DFT results

## diamond-cubic Ge (space group Fd-3m), S on Ge's site next to a vacancy of Ge, at the measured lattice, charge +1, spin 1/2, about Cs symmetry, nucleus: Ge with 4 Ge at 2.45 to 2.46 Å, 4.16 Å from the atom with the most spin
HSE06 hybrid DFT results
remark: probably depends on the cell's size; sensitive to the k-mesh; rough, as it's sensitive to the k-mesh; the isotropic part lacks core polarization
isotropic component of the germanium-73 hyperfine tensor: -6.05 MHz
anisotropic ⁷³Ge hyperfine coupling constant b (A∥ = a + 2b): -2.17 MHz

## rutile germanium dioxide, As-for-Ge substitution (As_Ge), charge 0, spin 1/2, about D2h symmetry, nucleus: Ge with 6 O at 1.87 to 1.92 Å, 2.9 Å from the atom with the most spin, mean of 2 alike
r²SCAN on HSE06 geometries results
remark: this charge is never the stable one; the isotropic part lacks core polarization
isotropic component of the germanium-73 hyperfine tensor: -25.8 MHz
anisotropic ⁷³Ge hyperfine coupling constant b (A∥ = a + 2b): 0.03 MHz

## zinc-blende Si0.5Ge0.5 (space group F-43m), interstitial vanadium atom, an ordered alloy, charge +2, spin 3/2, about Td symmetry, nucleus: Ge with 4 Si at 2.40 to 2.46 Å and 1 V at 2.82 Å, 2.82 Å from the atom with the most spin, mean of 6 alike
PBEsol on HSE06 geometries results
remark: the isotropic part lacks core polarization
isotropic component of the germanium-73 hyperfine tensor: -0.01 MHz
anisotropic ⁷³Ge hyperfine coupling constant b (A∥ = a + 2b): -1.39 MHz